DFT results

formula	space group	system	method	phonon frequency below which 50% of the heat is carried [cm⁻¹]	phonon frequency below which 90% of the heat is carried [cm⁻¹]
Ca3RuO6	P21/c	at 600 K	r2SCAN meta-GGA	65	273
Ba3Se4I2	C2/c, #15	T = 300 K	r²SCAN+rVV10	24	79
CaW2O6	C2/m	at 300 K	r²SCAN+U	62	225
RbGaS2	C2/c, #15	T = 300 K	r²SCAN+rVV10	30	125
GaTe	R3m, #160	T = 600 K	r²SCAN+rVV10	43	75
NiSO4	Pmn21, #31	T = 300 K	r²SCAN+U	77	164
Y2O2(O2)	C2/m	at 300 K	r2SCAN meta-GGA	90	203
BiSc3S6	P21/m, #11	T = 600 K	r2SCAN meta-GGA	87	238